DFT results

ordered CaCuAs0.5Sb0.5 in #187, +2.4% biaxial strain parallel to (10-10), zero out-of-plane strain / MACE-MPA-0 (machine-learned potential) (remark: without LO-TO splitting) / highest-frequency Γ mode without LO–TO splitting 201 cm^-1
ordered Ge0.6Si0.4 in #141 / DFT (PBEsol) (remark: without LO-TO splitting) / highest-frequency Γ mode without LO–TO splitting 466 cm^-1
Mn2B2Si in #65, under biaxial strain of -0.8% in the (001) plane / DFT (PBEsol) (remark: without LO-TO splitting) / highest-frequency Γ mode without LO–TO splitting 982 cm^-1
selenium dioxide in #26 / r2SCAN+D3(BJ) (remark: without LO-TO splitting) / highest-frequency Γ mode without LO–TO splitting 933 cm^-1
TaSi2C3 in #156, uniaxial strain ∥ [0001]: +2%, transverse dimensions constant / DFT (r2SCAN) (remark: without LO-TO splitting) / highest-frequency Γ mode without LO–TO splitting 764 cm^-1
YScIn2N4 in #99 / DFT (r2SCAN) (remark: without LO-TO splitting) / highest-frequency Γ mode without LO–TO splitting 623 cm^-1
Ga2PN in #123, under biaxial strain of +1.2% in the (001) plane / PET-OMAD-S (machine-learned potential) (remark: without LO-TO splitting) / highest-frequency Γ mode without LO–TO splitting 419 cm^-1
ZnRuGa in #47 / DFT (LDA) (remark: without LO-TO splitting) / highest-frequency Γ mode without LO–TO splitting 315 cm^-1